Calculated properties

Q: What does PBEsol on HSE06 geometries give for the Mg–Mg complex (Mg_{Si}–Mg_{Si}) in 4H-SiC [P63mc] (4H polytype, q = -1, S = 3/2, Si(h)–Si(k) pair, ≈C1 point group) (remark: such values missed their lab check; not corrected for spin contamination; values under 150 MHz may be the supercell's)?
A: The D_SS is 609 MHz and the absolute value of the rhombic ZFS parameter E (spin-spin part) is 113 MHz.